DFT results

LiSmCu2P2 (P-3m1); r2SCAN meta-GGA; plasma energy ħω_p along a 1.9 eV; ħω_p,c 2.3 eV
V3B2 (P4/mbm, no. 127); r2SCAN meta-GGA; plasma energy ħω_p along a 3.7 eV; ħω_p,c 4.8 eV
Ti4GeSi7 (P-1, no. 2); DFT (PBEsol); Drude plasma frequency 3.1 eV; rms Fermi velocity 0.44 ×10⁶ m/s; density of states at the Fermi level for both spins 0.26 per eV per atom; electron–phonon coupling constant λ 0.20; electron–phonon transport coupling constant λtr 0.19; λtr-weighted median phonon energy 35 meV
ZrGa (I41/amd); r2SCAN meta-GGA; Drude plasma frequency 3.3 eV; rms Fermi velocity 0.41 ×10⁶ m/s; electron–phonon coupling-weighted log-average phonon energy ħω_log 17 meV; Allen–Dynes root-mean-square phonon frequency ω2 19 meV; EPC constant λ × second moment of the phonon energy ⟨ω²⟩ 94 meV²; phonon energy at which the cumulative electron-phonon coupling λ(ω) reaches half its total 17 meV
RhNiAs (P4/nmm, no. 129); r2SCAN meta-GGA; Drude plasma frequency 3.3 eV; rms Fermi velocity 0.64 ×10⁶ m/s; density of states at the Fermi level for both spins 0.13 per eV per atom; electron–phonon coupling constant λ 0.12; electron–phonon transport coupling constant λtr 0.14; λtr-weighted median phonon energy 14 meV
ZnPd6La2 (P-3m1, no. 164); r2SCAN meta-GGA; Drude plasma frequency 3.8 eV; rms Fermi velocity 0.64 ×10⁶ m/s; density of states at the Fermi level for both spins 0.26 per eV per atom; electron–phonon coupling constant λ 0.16; electron–phonon transport coupling constant λtr 0.16; λtr-weighted median phonon energy 11 meV
Rh3Te8 (R-3, no. 148); r2SCAN meta-GGA; Drude plasma frequency 2.4 eV; rms Fermi velocity 0.42 ×10⁶ m/s; density of states at the Fermi level for both spins 0.31 per eV per atom; electron–phonon coupling constant λ 0.35; electron–phonon transport coupling constant λtr 0.36; λtr-weighted median phonon energy 13 meV
LaAgGa2Al4 (P4/mmm); r2SCAN meta-GGA; Drude plasma frequency 3.8 eV; rms Fermi velocity 0.64 ×10⁶ m/s; density of states at the Fermi level for both spins 0.27 per eV per atom; electron–phonon coupling constant λ 0.38; electron–phonon transport coupling constant λtr 0.38; λtr-weighted median phonon energy 12 meV
Sc3AgGa5 (P-62m); r2SCAN meta-GGA; plasma energy ħω_p along a 3.2 eV; ħω_p,c 3.0 eV
CuPdSrGe2 (I-4m2, no. 119); r2SCAN meta-GGA; plasma energy ħω_p along a 5.2 eV; ħω_p,c 6.2 eV
InMgDy (P-62m, no. 189); r2SCAN meta-GGA; Drude plasma frequency 1.8 eV; rms Fermi velocity 0.49 ×10⁶ m/s; electron–phonon coupling-weighted log-average phonon energy ħω_log 12 meV; Allen–Dynes root-mean-square phonon frequency ω2 14 meV; EPC constant λ × second moment of the phonon energy ⟨ω²⟩ 19 meV²; phonon energy at which the cumulative electron-phonon coupling λ(ω) reaches half its total 12 meV
Hf2PSe2 (R-3m, no. 166); r2SCAN meta-GGA; Drude plasma frequency 3.8 eV; rms Fermi velocity 0.71 ×10⁶ m/s; density of states at the Fermi level for both spins 0.25 per eV per atom; electron–phonon coupling constant λ 0.46; electron–phonon transport coupling constant λtr 0.66; λtr-weighted median phonon energy 9.9 meV